Computed values

HfLi7NaO6 (P1) / PBEsol / effective mass of electrons 0.60 m₀
(110) ordered Si0.5Ge0.5O2 surface (C2221), film 10.0 angstroms in thickness / SevenNet-0+D3(BJ) (machine-learned potential) (remark: doubtful: the cells may differ in a second way, such as a distortion that only some of them made, so their differences needn't come from the stated change) / surface energy per unit area 1.2 J m⁻²
Ca2BiNbO6 (Amm2), La substituting for Ca, 1 in 8 / r²SCAN / net μ_spin per cell 1 μ_B / largest local spin magnetic moment μ_spin 0.078 μ_B
Cu2S3O12 (R-3), nickel at the copper position (Ni_{Cu}) (site 2 of 2), sublattice concentration 1/4 / RPBE / calculated occupied-unoccupied gap 0.000 eV
NbWS4 (Cm), sheet, 1 layer / MACE-MPA-0 (machine-learned potential) (remark: doubtful: it includes the strain energy of another functional's geometry) / ΔEf -0.9 eV per atom
L12 PtCu3 / PBEsol / mean density of states in a window of roughly ±0.4 eV centred on EF 0.401 states/eV per atom
HfO2, (100) surface slab, thickness ≈ 8 Å / r²SCAN / CBM depth below vacuum 2.9 eV
MoTiC2 (R-3m) / PBE / lattice parameter a 3.056 Å / c-axis lattice parameter 15.13 Å
(0001) hexagonal WSi2 surface, film 8.8 angstroms in thickness / PBEsol / work function 4.3 eV [expt.: WSi2 (I4/mmm): work function 4.7 eV (300 K)]
ordered Zr0.5Ti0.5N (P-6m2) / PBE / mean density of states in a window of roughly ±0.2 eV centred on EF 0.269 states/eV per atom
ordered W0.75Mo0.25S2 (Imm2) / r²SCAN (remark: doubtful: it includes the strain energy of another functional's geometry) / ΔEf -0.9 eV per atom
orthorhombic CaH2, antimony at the calcium position (Sb_{Ca}), sublattice concentration 1/8 / WC (remark: doubtful: it includes the strain energy of another functional's geometry) / substitution energy E_sub 4.8 eV